First-principles data

Formula  Symmetry  Case  Functional  Remark  Result
trigonal Hf4 S5 Se3  P3m1  -  r2SCAN+D3(BJ)  -  lattice parameter a 3.674 Å; c lattice constant 24.03 Å
hexagonal Al6 Ca1 Cu4 Sr1  P6/mmm  -  HSEsol  -  calculated band-gap energy 0.00 eV
trigonal Co4 Nb1 W1  P$\bar{3}$m1  neutral interstitial oxygen atom ($\mathrm{O_{i}}$), supercell size: 36 atoms  MS1  -  density of states within about 0.4 eV of the Fermi energy 1.181 states/eV per atom
tetragonal Ca1 Mg2 Pd9  P4/mmm  nickel substituting for palladium ($\mathrm{Ni_{Pd}}$) (site 3 of 4), 1 out of 18  DFT-PBEsol  -  substitution energy 0.54 eV
CaY2Ag6  P6/mmm  (10-10) surface, 7.0 Å film  r2SCAN+SOC  doubtful: it includes the strain energy of another functional's geometry  surface energy γ 1.07 J/m²
hexagonal Al1 Ca3 Na3 Sb4  P6$_{3}$mc  neutral vacancy on the sodium sublattice ($\mathrm{V_{Na}}$), supercell size: 44 atoms  optB88-vdW  -  calculated largest E$_{g}$ near the Fermi energy 0.513 eV; calculated highest occupied to lowest unoccupied eigenvalue gap 0.000 eV
monoclinic Pd4 Ti1 V1  C2/m  -  DFT-r2SCAN  -  calculated band-gap energy 0.00 eV
rhombohedral Cr1 Ga3 Rh4  R$\bar{3}$m  neutral vacancy on the rhodium sublattice ($\mathrm{V_{Rh}}$) (14-fold site), supercell size: 32 atoms  DFT-r2SCAN  -  density of states within about 0.4 eV of the Fermi energy 0.465 states/eV per atom; spin polarization ratio near the Fermi energy 46.03 %; total magnetic moment per cell 14.57 μB; largest on-site spin moment 3.446 μB
monoclinic Ga2 Te5  C2/m  -  PBEsol+D3(BJ)  -  electron effective mass m* 0.45 mₑ
trigonal Al1 As1 Ga5 N5  P3  neutral vacancy on the gallium sublattice ($\mathrm{V_{Ga}}$) (site 3 of 3), supercell size: 36 atoms  DFT-r2SCAN  -  total magnetic moment per cell 3 μB; largest on-site spin moment 0.539 μB
tetragonal Ge1 Hf1 Ta1  P4/nmm  -  rev-vdW-DF2  -  density of states within about 0.2 eV of the Fermi energy 0.392 states/eV per atom
orthorhombic C1 Ge7  Imm2  neutral vacancy on the germanium sublattice ($\mathrm{V_{Ge}}$) (site 7 of 7), 32-atom host supercell, Ge-rich regime  PET-MAD-S 1.6 (machine-learned potential)  -  formation energy E$_{f}$ 1.61 eV
cubic Au1 Pd2 Zn1  Fm$\bar{3}$m  (110)-oriented surface, 11.0 Å slab  DFT-r2SCAN  -  surface energy γ 1.26 J/m²
orthorhombic Al1 As3 Ga3 N1  Pmm2  titanium substituting for gallium ($\mathrm{Ti_{Ga}}$) (site 3 of 3), 1 out of 12  DFT-PBEsol  -  density of states within about 0.4 eV of the Fermi energy 0.065 states/eV per atom; spin polarization ratio near the Fermi energy 30.22 %; total magnetic moment per cell 0.944 μB; largest on-site spin moment 0.490 μB
orthorhombic Al4 As1 In1 P4  Imm2  neutral vacancy on the phosphorus sublattice ($\mathrm{V_{P}}$) (site 2 of 4), supercell size: 30 atoms  TM  -  total magnetic moment per cell 1.001 μB; largest on-site spin moment 0.039 μB
orthorhombic Li2 Mn1 O4 Si1  Pmn2$_{1}$  bismuth substituting for manganese ($\mathrm{Bi_{Mn}}$), 1 out of 4  mTASK  -  total magnetic moment per cell 16.01 μB; largest on-site spin moment 4.633 μB
cubic Mn1 Se4 Y2  Fd$\bar{3}$m  -  DFT-r2SCAN  -  largest on-site spin moment 4.499 μB
Nb2Pt3  Immm  -  PET-MAD-S 1.6 (machine-learned potential)  -  lowest optical phonon frequency at Γ (imaginary shown as negative) 78.70 cm⁻¹
tetragonal Ir2 Ni1 O6  P4$_{2}$/mnm  (001)-oriented surface, 18.5 Å slab  BEEF-vdW  -  total magnetic moment per atom 0.25 μB per atom
δ-AuSn  P6$_{3}$/mmc  silicon substituting for tin ($\mathrm{Si_{Sn}}$), 12.5% Si doping  optB88-vdW  -  density of states within about 0.4 eV of the Fermi energy 0.370 states/eV per atom
tetragonal Cs3 Rb1 Te2  P$\bar{4}$m2  neutral vacancy on the tellurium sublattice ($\mathrm{V_{Te}}$), supercell size: 24 atoms  HSE12s  -  calculated largest E$_{g}$ near the Fermi energy 1.626 eV; calculated highest occupied to lowest unoccupied eigenvalue gap 0.781 eV
tetragonal Ba1 Ir1 Zr1  P4/nmm  (100)-oriented surface, 14.0 Å slab  DFT (LDA)  -  work function φ 2.93 eV
monoclinic Ni3 Si4  C2/m  (010)-oriented surface, 3.6 Å slab  DFT-r2SCAN  -  ⟨d$_{NN}$⟩ 2.279 Å; height difference between the highest and lowest nuclei in the film 2.575 Å; smallest interatomic separation 2.261 Å
Hf1 Nb2 Se6  -  antimony substituting for niobium ($\mathrm{Sb_{Nb}}$) in a sheet, 1 out of 6  DFT-r2SCAN  -  lattice parameter a 3.668 Å; lattice constant b 19.11 Å; thickness between the outermost atoms 3.382 Å; mean dopant-site bond length (CN = 6) 2.728 Å; relative variation of the area per atom 3.821 %